Calculated properties

With r²SCAN+rVV10, we obtain for sphalerite-structure ZnO:(Na,B) with 16.7 at.% Na and 16.7 at.% B relative to all cations (stress-free, one quasi-random Zn32Na8B8O48 cell) (remark: not checked against measurements) an energy relative to the wurtzite phase of 12.7 meV per formula unit. With r²SCAN+rVV10, we obtain for silicon- and carbon-doped cubic rocksalt AlN (8.33% of cation sites and 8.33% of anion sites, respectively) (stress-free, one quasi-random Al44Si4C4N44 cell) (remark: this method missed its lab check) an energy relative to the wurtzite phase of 399.4 meV per formula unit. Calculations on sphalerite-structure GaN:(Li,Hf) with 4.17 at.% Li and 8.33 at.% Hf relative to all cations (stress-free, one quasi-random Ga42Hf4Li2N48 cell) with DFT (PBEsol) (remark: not checked against measurements) yield an energy relative to the wurtzite phase of 45.1 meV per formula unit. With HSE06 on r²SCAN+rVV10 geometries, we obtain for zinc blende GaN with Li on 4.17% of the cation sites and P on 4.17% of the cation sites (stress-free, one quasi-random Ga44Li2P2N48 cell) (remark: not checked against measurements) an energy relative to the wurtzite phase of 43.9 meV per formula unit.